Computed values

We ran r2SCAN on the (010) surface of Ba2SiO4 (P21/m) (5.7 Å film) and found that its γ_surf is 0.59 J/m^2.

We ran r²SCAN+SOC on the (0001) surface of Mg2PdAl (P63/mmc) (12.9 Å film) (remark: doubtful: it includes the strain energy of another functional's geometry) and found that its γ_surf is 0.84 J/m^2.

We ran PBEsol on a C1 N1 Nb1 Ta1(11-20) slab (P3m1) (6.0 Å slab) and found that its γ_surf is 3.07 J/m^2.

When the (10-10) surface of Y3MnAl3Si2 (P-62m) (5.9 Å film) is calculated with PBEsol (remark: not the ground state), the γ_surf is 1.57 J/m^2.

When an As1 F5 Fr2 O1(100) slab (I4mm) (9.5 Å slab) is calculated with r2SCAN (remark: doubtful: the cell isn't fully relaxed), the γ_surf is 0.16 J/m^2.

We ran HSE06 on the (11-20) surface of In2CuAu3Sn3 (P3m1) (9.2 Å film) (remark: doubtful: it includes the strain energy of another functional's geometry) and found that its γ_surf is 0.54 J/m^2.

We ran SevenNet-0 (machine-learned potential) on the (100) surface of Rb2NbO3F (I4mm) (4.0 Å film) and found that its γ_surf is 0.39 J/m^2.

When a Ge1 Sc2(100) slab (P4/nmm) (10.1 Å slab) is calculated with PBEsol, the γ_surf is 1.41 J/m^2.

When the (110) surface of SiS2 (Pna21) (13.9 Å film) is calculated with HSE06, the γ_surf is 0.58 J/m^2.

When a Rh3 Sc1 Y2(110) slab (P4/mmm) (9.3 Å slab) is calculated with r2SCAN, the γ_surf is 1.44 J/m^2.

When the (101) surface of Mg5Pd4In4 (I4/m) (9.9 Å film) is calculated with SevenNet-0 (machine-learned potential), the γ_surf is 0.72 J/m^2.

When an Al1 Ca1 Pt1(100) slab (Pnma) (10.6 Å slab) is calculated with WC (remark: doubtful: it includes the strain energy of another functional's geometry), the γ_surf is 1.46 J/m^2.

We ran OFR2 on the (100) surface of TaAsO5 (P4/n) (16.6 Å film) (remark: doubtful: it includes the strain energy of another functional's geometry) and found that its γ_surf is 1.22 J/m^2.

We ran PBEsol on an Al2 Eu1 Ga2(100) slab (I4/mmm) (6.3 Å slab) and found that its γ_surf is 1.11 J/m^2.

We ran HSEsol+SOC on a Bi1 F1 O3 S1(010) slab (P2_1/m) (14.2 Å slab) (remark: doubtful: it includes the strain energy of another functional's geometry) and found that its γ_surf is 0.24 J/m^2.

When a B3 Ta1 V1(001) slab (Cmcm) (9.1 Å slab) is calculated with r2SCAN, the γ_surf is 3.24 J/m^2.